a Ge dangling bond (backed by two Ge and one O) near the interface of Al2O3 on Ge(001), 0.3 Å into the Ge from interface 2, the lower (001) face of Ge against Al2O3, total charge 0, reaction: Ge-H + HF → Ge-F + H2 by r2SCAN (remark: one path at one site in one model; the products have a lower arrangement; not checked against measurements) -> reverse energy barrier 0.63 eV
bare wz-ZnO(10-10), ligand transfer O* + SiF4 → O-SiF3* + F*, which hands F to a top Zn atom (originally bonded to 3 O), in-plane supercell area: 1.34 nm2 by rev-vdW-DF2//r2SCAN+rVV10 (remark: not checked against measurements; a higher saddle may lie on the way; the saddle covers only a later part of the step; the saddle covers only part of the step) -> reverse activation barrier, E_a,rev 0.03 eV
clean 2×1 surface of pseudomorphic Si0.5Ge0.5(001) with the Si in-plane lattice parameter (in-plane strain −2.0%), reaction Al (adatom) + Si (top layer) → Al (top layer) + Si (adatom) (an adatom's exchange into the top layer), 2.36 nm² simulation cell by RPBE//r2SCAN+rVV10 (remark: not checked against measurements; one random arrangement of the alloy) -> reverse activation barrier, largest minimum-to-saddle rise 0.73 eV
F-Ge(100) surface (2×1, 1 F on each dimer atom), etch step (*Ge)GeF3 + H2O(g) → *GeH + GeF3(OH)(g) (H2O breaking the last Ge-Ge back bond; once the site has reacted with 2 F2), lateral cell size: 1.28 nm² by r2SCAN+rVV10 (remark: this method missed its lab check on barriers; a barrierless path may exist; a higher saddle may lie on the way; may include the relief of strain in an etched pit; other bonds change too; the saddle covers only a later part of the step; the saddle covers only part of the step) -> activation energy of the reverse reaction starting from the adsorbed products 0.84 eV